DFT results

According to HSE06 on r²SCAN geometries, a Ga atom (bonded to 4 O; 3.50 Å from the defect) at an O vacancy holding two H (charge +2; as one H on metal and a hydroxyl; the missing O was bonded to 2 In and 1 Ga; nearest metals Ga at 1.8 Å, In at 2.1 Å, In at 3.0 Å, Ga at 3.7 Å and Ga at 3.7 Å) in amorphous InGaZnO4 (remark: such values missed their lab check; a learned potential made the glass) has a C_Q(⁷¹Ga) of -11.1 MHz.